an adatom of C on free-standing monolayer 2H-WSe2 by r2SCAN+rVV10 => stable charge state at midgap Fermi level 0.00 e
Ta substituting for Mo in an isolated 2H-MoS2 monolayer biaxially stretched by 2% by rev-vdW-DF2 => stable charge state at midgap Fermi level -1 e
Te adatom on free-standing monolayer 2H-WS2 by dielectric-dependent range-separated hybrid r2SCAN (remark: a charge is only barely stable) => stable charge state at midgap Fermi level 0.00 e, largest stable q (signed) 1 e, most negative thermodynamically stable charge -1 e